crystal, symmetry, functional, remark, alloy formation enthalpy from the R-3m parent compounds YAuO2 and YAuS2 [meV atom⁻¹]
Au2 O3 S1 Y2, Pm, LDA, doubtful: it includes the strain energy of another functional's geometry, 68.61